DFT results

Formula & Symmetry & Theory & Result \\
\hline
Sc$_3$PdGa$_3$Ge$_2$ & P-62m, #189 & r²SCAN & mean net atomic charge of Sc from Bader analysis 1.51 e; mean net atomic charge of Pd from Bader analysis -1.27 e; mean net atomic charge of Ga from Bader analysis -0.10 e; mean net atomic charge of Ge from Bader analysis -1.48 e \\
Mg$_6$AgSn & P-6m2, #187 & r²SCAN & average atomic basin volume of magnesium from Bader analysis 9.5 Å3; average atomic basin volume of silver from Bader analysis 54.9 Å3; average atomic basin volume of tin from Bader analysis 55.0 Å3 \\